Simulation summary

Formula & Symmetry & System & Functional & Density of states within about 0.4 eV of the Fermi energy [states/eV per atom] \\
\hline
MgHf$_{5}$Ir$_{6}$ & C2/m & Pt$_\text{Ir}$ center (next to 6 Hf, 4 Ir and 2 Mg), substitution level 1/12 & r²SCAN+rVV10 & 0.526 \\